In-Ga-Zn oxide (amorphous, 1:4:1 metal atomic ratio), O atom (bonded to 3 Ga; 3.01 Å from the defect) at interstitial H (charge +1; as a hydroxyl; nearest metals Ga at 2.5 Å, Zn at 2.5 Å, In at 3.0 Å, Ga at 3.4 Å and In at 3.4 Å)
functional: r2SCAN meta-GGA
remark: not checked against measurements; a learned potential made the glass; without the cell's charged background, about 0.2 eV higher per unit of positive charge; with the core hole its sign may differ
O 1s BE shift (initial state only) vs. mean O BE of the defect-free film: 0.05 eV
initial-state oxygen 1s core-electron binding energy minus that of the same atom without the defect: 0.35 eV

low-density amorphous InGaZnO₄ (5.24 g/cm³), O atom (bonded to 1 In, 1 Ga and 1 Zn; 2.95 Å from the defect) at an O vacancy (charge +2; the missing O was bonded to 2 Ga and 2 Zn; nearest metals Zn at 1.8 Å, Zn at 2.5 Å, Ga at 2.5 Å, Ga at 2.6 Å and Zn at 3.5 Å)
functional: r2SCAN meta-GGA
remark: not checked against measurements; a learned potential made the glass; includes a lasting rearrangement of the glass; without the cell's charged background, about 0.2 eV higher per unit of positive charge; with the core hole its sign may differ
O 1s BE shift (initial state only) vs. mean O BE of the defect-free film: 0.18 eV
initial-state oxygen 1s core-electron binding energy minus that of the same atom without the defect: -0.07 eV

In-Ga-Zn oxide (amorphous, 1:1:4 metal atomic ratio), O atom (bonded to 1 In, 1 Ga and 2 Zn; 3.83 Å from the defect) at interstitial H (charge -1; as H on metal; nearest metals Ga at 1.5 Å, Ga at 2.3 Å, Zn at 2.5 Å, Zn at 3.0 Å and Ga at 3.1 Å)
functional: r2SCAN meta-GGA
remark: not checked against measurements; a learned potential made the glass; usually not the lowest form at this charge; without the cell's charged background, about 0.2 eV higher per unit of positive charge; with the core hole its sign may differ
O 1s BE shift (initial state only) vs. mean O BE of the defect-free film: -0.01 eV
initial-state oxygen 1s core-electron binding energy minus that of the same atom without the defect: -0.12 eV

amorphous In-Ga-Zn oxide (In:Ga:Zn = 1:3:6), O atom (bonded to 1 In, 1 Ga and 1 Zn; 2.86 Å from the defect) at an O vacancy holding one H (charge -1; as H on metal; the missing O was bonded to 1 Ga and 3 Zn; nearest metals Ga at 1.7 Å, Zn at 2.0 Å, Zn at 2.7 Å, Zn at 3.1 Å and Zn at 3.2 Å)
functional: r2SCAN meta-GGA
remark: not checked against measurements; a learned potential made the glass; it may ionize in a larger cell; metals trap two of the electrons, and in HSE06 such forms are almost never as stable as charge +1; without the cell's charged background, about 0.2 eV higher per unit of positive charge; with the core hole its sign may differ
O 1s BE shift (initial state only) vs. mean O BE of the defect-free film: 0.15 eV
initial-state oxygen 1s core-electron binding energy minus that of the same atom without the defect: -0.07 eV

amorphous In-Ga oxide (In:Ga = 3:1), O atom (of a hydroxyl; neighbours Ga at 1.92 Å (which has 3 O), In at 2.32 Å (6 O), In at 2.34 Å (6 O); H at 0.970 Å; 0.97 Å from the defect) at an O vacancy holding two H (charge +2; as one H on metal and a hydroxyl; the missing O was bonded to 2 In and 2 Ga; nearest metals Ga at 2.0 Å, In at 2.2 Å, Ga at 2.2 Å, In at 2.7 Å and Ga at 3.4 Å)
functional: r2SCAN meta-GGA
remark: not checked against measurements; a learned potential made the glass; without the cell's charged background, about 0.2 eV higher per unit of positive charge; with the core hole its sign may differ
O 1s BE shift (initial state only) vs. mean O BE of the defect-free film: 1.53 eV
initial-state oxygen 1s core-electron binding energy minus that of the same atom without the defect: 2.10 eV

In-Ga-Zn oxide (amorphous, 1:1:2 metal atomic ratio), O atom (bonded to 2 In and 1 Zn; 3.79 Å from the defect) at an O vacancy holding one H (charge -1; as H on metal; the missing O was bonded to 1 In and 2 Zn; nearest metals Zn at 1.9 Å, Zn at 2.3 Å, Zn at 2.9 Å, In at 2.9 Å and Zn at 3.3 Å)
functional: r2SCAN meta-GGA
remark: not checked against measurements; a learned potential made the glass; it may ionize in a larger cell; metals trap two of the electrons, and in HSE06 such forms are almost never as stable as charge +1; includes a lasting rearrangement of the glass; without the cell's charged background, about 0.2 eV higher per unit of positive charge; with the core hole its sign may differ
O 1s BE shift (initial state only) vs. mean O BE of the defect-free film: -0.64 eV
initial-state oxygen 1s core-electron binding energy minus that of the same atom without the defect: -0.20 eV

In-Ga-Zn oxide (amorphous, 2:1:2 metal atomic ratio), O atom (bonded to 1 In, 1 Ga and 1 Zn; 2.53 Å from the defect) at an O vacancy (charge 0; the missing O was bonded to 2 Ga and 1 Zn; nearest metals Ga at 1.4 Å, Ga at 1.7 Å, Zn at 2.0 Å, Zn at 3.0 Å and In at 3.2 Å)
functional: r2SCAN meta-GGA
remark: not checked against measurements; a learned potential made the glass; with the core hole its sign may differ
O 1s BE shift (initial state only) vs. mean O BE of the defect-free film: -0.03 eV
initial-state oxygen 1s core-electron binding energy minus that of the same atom without the defect: 0.02 eV

In-Ga-Zn oxide (amorphous, 2:3:1 metal atomic ratio), O atom (bonded to 2 In and 1 Ga; 3.10 Å from the defect) at interstitial H (charge -1; as a hydroxyl; nearest metals Ga at 2.5 Å, Ga at 2.7 Å, In at 2.8 Å, In at 3.0 Å and Ga at 3.2 Å)
functional: r2SCAN meta-GGA
remark: not checked against measurements; a learned potential made the glass; it may ionize in a larger cell; metals trap two of the electrons, and in HSE06 such forms are almost never as stable as charge +1; without the cell's charged background, about 0.2 eV higher per unit of positive charge; with the core hole its sign may differ
O 1s BE shift (initial state only) vs. mean O BE of the defect-free film: -0.28 eV
initial-state oxygen 1s core-electron binding energy minus that of the same atom without the defect: -0.06 eV